Q: What does AM05 give for germanium at the indium position (Ge(In)) in YSc2InN4 (Cmmm) (1 of 6 replaced) (remark: doubtful: it includes the strain energy of another functional's geometry)?
A: The substitution energy E_sub is 0.45 eV.

Task: estimate the HSE06 result for a neutral Se vacancy (site 2 of 5) in Cd8Se7Te (Pm) (32-atom cell).
Answer: calculated max. energy gap near EF 2.041 eV and calculated energy gap between occupied and unoccupied states 2.041 eV

Task: estimate the rSCAN result for a neutral In-on-Pt antisite in Pt3In8Ga (Pm-3m) (24-atom cell).
Answer: average DOS within approximately ±0.4 eV of the Fermi level 0.294 states/eV per atom

Q: What does HSE06 give for the (100) surface of LaRhPF (P4/nmm) (9.7 Å film) (remark: doubtful: it includes the strain energy of another functional's geometry)?
A: The γ_surf is 1.03 J m⁻².